Simulation summary

compound & system & functional & remark & smallest-magnitude principal value of the ¹¹⁹Sn hyperfine tensor [MHz] & principal ¹¹⁹Sn hyperfine coupling constant of intermediate magnitude [MHz] & largest-magnitude principal value of the ¹¹⁹Sn hyperfine tensor [MHz] \\
\hline
tetragonal rutile SnO$_2$ & indium dopant on a tin site paired with an indium dopant on a tin site, charge +1, spin 3/2, about C1 symmetry, nucleus: Sn with 6 O at 2.00 to 2.13 Å, 2.13 Å from the atom with the most spin & hybrid DFT (HSE06) & a lower, rearranged state exists; a state with opposed spins is lower; the ground state is unsure; the isotropic part lacks core polarization & 45.1 & 47.5 & 52.2 \\